Simulation summary

Sr2Pb2DyCu3O8 in No. 123
functional: r2SCAN meta-GGA
remark: has imaginary modes
softest phonon mode frequency (negative if unstable): -158 1/cm
maximum phonon frequency: 677 1/cm
maximum longitudinal phonon frequency at the Gamma point: 670 1/cm

AgTiF6 in No. 12
functional: r²SCAN+rVV10
remark: has imaginary modes
softest phonon mode frequency (negative if unstable): -48 1/cm
maximum phonon frequency: 725 1/cm
maximum longitudinal phonon frequency at the Gamma point: 725 1/cm

BaWN3 in No. 12
functional: r2SCAN meta-GGA
remark: has imaginary modes
softest phonon mode frequency (negative if unstable): -36 1/cm
maximum phonon frequency: 1303 1/cm

Ba2Zr6O13 in C2/m
functional: r2SCAN meta-GGA
remark: has imaginary modes
softest phonon mode frequency (negative if unstable): -127 1/cm